Computed values

crystal & symmetry & system & method & remark & result \\
\hline
HfO2 on GaAs(110) & - & As dangling bond (backed by three Ga) (charge 0; spin moment 1 μB; 1.1 Å into the GaAs from the interface; nearest its centre are As at 0.0 Å, Ga at 2.4 Å and Ga at 2.5 Å) in a stack & PBEsol on HSE06 geometries & atoms' shifts narrowly missed their lab check; one small model of the interface & defect-induced Hf 4f BE shift in the initial-state approximation (one atom, 4.4 Å from the defect center) -0.03 eV; defect-induced O 1s BE shift in the initial-state approximation (one atom, 4.5 Å from the defect center) -0.05 eV \\
cubic ruthenium aluminide & Pm-3m & complex of two titanium atoms replacing two aluminum atoms, CsCl-type, supercell with 108 lattice sites, 3.06 Å apart after relaxation, sites 2.98 Å apart in the perfect lattice, 4 host neighbours in common & DFT (r2SCAN) & - & excess relaxation volume of the pair over the two separated defects combined 0.1 Å3; maximum displacement d_max of the host atoms 0.03 Å; Bader charge on Ti 1.46 e; shortest titanium-ruthenium distance 2.59 Å; off-centre shift of titanium relative to its lattice site 0.04 Å \\
gaseous TeOCl2 & - & name: dichlorooxotellurium & G0W0@ωB97X-D3(BJ)//ωB97X-D3(BJ) & - & binding energy of occupied level 1, counted from the highest, with levels of like energy grouped 10.8 eV \\
beta-Si3N4 & P63/m & Al on Si's site next to a vacancy of N, on the N site with 3 Si neighbours at a mean 1.74 Å, net spin 1 μB at charge -1 and 0 μB at charge -2 & hybrid DFT (HSE06) & the pair isn't bound at some charges & offset ΔQ of the potential energy curve minima for charge states -1 and -2 1.48 amu^½ Å; largest atom displacement on changing charge state, -1/-2 0.18 Å \\
(101)-oriented alpha-cristobalite SiO2 with 4.9 Q3 Si-OH surface sites per nm² & - & band of the antisymmetric deformation of CH3 bonded to O (4 modes per cell) at the reacting site after the step O-Hf(OMe)3* → O-HfH(OMe)2* + H2C=O (earlier: Hf(OMe)4 monomer binds at O-H and loses OMe as MeOH), cell area 1.6 nm² & DFT-PBEsol & such values missed their lab check in r2SCAN+rVV10; another conformer than in r2SCAN+rVV10; the product may have lower forms & mean harmonic wavenumber weighted by IR intensity 1424 cm⁻¹ \\
cubic AlOs & Pm-3m & aluminum-site tantalum & PBEsol on r2SCAN geometries & not checked against measurements & solution energy of Ta relative to bulk Ta and bulk Al -0.63 eV \\
substitutional In on the Al site near the amorphous Al2O3/bixbyite In2O3(001) interface & - & 0.9 Å into the amorphous Al2O3 from interface 1, at a site bonded to 4 O, Fermi level at the VBM of bixbyite In2O3, against tetragonal In and fcc Al & HISS & one site in one model; a hybrid's energy for a metal is a doubtful reference; not checked against measurements & formation energy (q = 0) 4.68 eV \\
rutile GeO2 & P42/mnm & Hg on Ge's site, charge 0, spin 1, about D2h symmetry, nucleus: O with 3 Ge at 1.87 to 1.89 Å, 4.37 Å from the atom with the most spin, mean of 2 alike & hybrid DFT (HSE06) & - & ¹⁷O hyperfine coupling (Axx + Ayy + Azz)/3 -6.30 MHz; ¹⁷O dipolar hyperfine coupling T (A∥ = a_iso + 2T) -2.55 MHz; ¹⁷O quadrupole coupling constant 8.00 MHz; asymmetry of the EFG tensor 0.09; atomic spin population (Voronoi partitioning) 0.027 electrons; PAW-sphere s spin population of the atom 0.002 electrons \\